First-principles data

1. Nb2Pt (I4/mcm, No. 140), (001)-plane biaxial strain: -1.6%: r2SCAN+SOC mean atomic volume 17.3 A^3/atom
2. Cd4MgSe4Te (Imm2): HISS mean atomic volume 29.3 A^3/atom
3. ZnAl3 (P-6m2, No. 187): HISS mean atomic volume 16.1 A^3/atom
4. Hf2SnS3Se3 (P3m1), -1.5% biaxial strain in the (0001) plane: HSE06+D3(BJ) mean atomic volume 21.9 A^3/atom